Zr2V4Si3C3 (No. 15); r²SCAN; Zr-4d N(E_F) per eV per Zr atom 0.56; V-3d N(E_F) per eV per V atom 1.37; Si-3p N(E_F) per eV per Si atom 0.13; C-2p N(E_F) per eV per C atom 0.092
Ni8AlAs2 (No. 71); r²SCAN; maximum ρλ over the transport axes 19.9 ×10⁻¹⁶ Ω m²
Mg3Ag3Zn2Ga (P-62m); r²SCAN; maximum ρλ over the transport axes 16.0 ×10⁻¹⁶ Ω m²
KLiSO4 (P63); r2SCAN shifted to the HSE06 gap; photon energy at which the direct absorption coefficient reaches 1 μm⁻¹ 8.79 eV; calculated absorption onset relative to the band gap 1.52 eV; photon energy at which the direct absorption coefficient reaches 10 μm⁻¹ 9.49 eV; direct optical absorption coefficient α at λ = 589 nm 0.00 per μm; limiting efficiency of a 0.5-micrometre-thick solar cell based on the direct absorption spectrum 0.0 %